DFT results

rhodium iridium telluride RhIr₂Te₆ in C2/m, No. 12 / r2SCAN / formation energy from the elements -0.39 eV per atom
Ta₂Ni₉Au intermetallic in P4/mmm, No. 123 / r2SCAN / average atomic basin volume of tantalum from Bader analysis 12.3 Å³ / average atomic basin volume of nickel from Bader analysis 11.5 Å³ / average atomic basin volume of gold from Bader analysis 17.1 Å³
LaFeIrGe2 in I-4m2 / r2SCAN / Curie-Weiss temperature θ_CW -448 K
hafnium rhodium iridium germanide Hf₂RhIrGe₂ in Pmc2₁, No. 26 / r2SCAN / average Hf Bader charge 1.69 e / average Rh Bader charge -0.99 e / average Ir Bader charge -1.43 e / average Ge Bader charge -0.49 e
strontium aluminum phosphide Sr₃AlP₃ in Cmce, No. 64 / HSE06 / theoretical smallest direct gap 1.79 eV / theoretical energy gap including spin-orbit interaction 1.79 eV
Ca₂Pt₂Zn₃Ga intermetallic in Cm, No. 8 / r2SCAN / DOS at the Fermi level (SOC included) 0.45 per eV per atom
CsGaSe₂-mC64 / r2SCAN+rVV10 / formation energy from the elements -1.18 eV per atom
iron cobalt germanide Fe₁₂CoGe₃ in Pm-3m, No. 221 / r2SCAN / average Fe Bader charge 0.10 e / average Co Bader charge -0.04 e / average Ge Bader charge -0.40 e
Cr₂O(PO₄) in C2/c, No. 15 / r2SCAN+U shifted to the HSE06 gap / theoretical energy difference ΔE (absorption onset minus band gap) 0.04 eV / lowest photon energy with direct absorption coefficient α_dir ≥ 10 μm⁻¹ 2.71 eV / absorption coefficient at 589 nm from direct transitions 0.00 per μm / ideal solar cell efficiency η (thickness L = 0.5 μm, direct absorption) 9.8 %
barium cerium thorium nitride Ba₂CeThN₄ in P2/m, No. 10 / r2SCAN shifted to the HSE06 gap / 589 nm index of refraction with vibration direction nearly normal to (001) 2.82 / index of refraction for b-polarized light (589 nm) 3.05 / RI at 589 nm (vibration direction 8° from a) 3.06
plutonium iron silicide PuFe₂Si₂ in C2/m, No. 12 / r2SCAN / average atomic basin volume of plutonium from Bader analysis 19.6 Å³ / average atomic basin volume of iron from Bader analysis 13.0 Å³ / average atomic basin volume of silicon from Bader analysis 16.6 Å³
lanthanum rhodium phosphide LaRhP₂ in R-3m, No. 166 / HSE06 / theoretical band-gap energy 0.00 eV
Sc4NiAl in F-43m / r2SCAN / formation energy from the elements -0.38 eV per atom
LaMgCu₄ intermetallic in F-43m, No. 216 / r2SCAN / closest Cu–Cu contact distance 2.53 Å / Mg–Cu nearest-neighbor distance 3.04 Å / La–Cu nearest-neighbor distance 3.05 Å
MgIn6Ga8 in R-3 / r2SCAN / Drude plasma energy ħΩ_p 5.96 eV / rms electron group velocity at E_F 8.62 ×10⁵ m/s / product of resistivity and mean free path 12.8 ×10⁻¹⁶ Ω m² / ω_p,min 5.79 eV / maximum plasma frequency 6.30 eV / ρλ product along the best axis 11.6 ×10⁻¹⁶ Ω m²
Zr2SeS2 in C2/m / r2SCAN / imaginary dielectric function ε_2 (interband only) at 3 eV 4.6 / imaginary dielectric function ε_2 (interband only) at 5 eV 8.1